Calculated properties

According to r²SCAN, a neutral vacant molybdenum site (Va_Mo) in Br4Mo (C2/m) (Mo-rich limit, 30-atom supercell) (remark: doubtful: it includes the strain energy of another functional's geometry) has a defect formation enthalpy ΔH_f of 3.5 eV.